Computed values

* α-cristobalite SiO2(101) surface with 4.9 single silanol groups per nm², band of the Si-O stretch of OH bonded to Si (mixed with the bend of OH bonded to Si; the lower in wavenumber of 2 such; one mode per cell) at the reacting site before the step O-HfCl2(OH)* + H2O → O-HfCl(OH)2* + HCl (earlier: HfCl4 binds at O-H and loses Cl as HCl, then H2O replaces the grafted group's Cl with OH, releasing HCl), 1.6 nm² cell: rev-vdW-DF2 ⟨d⟩ of the stretching bonds 1.628 angstrom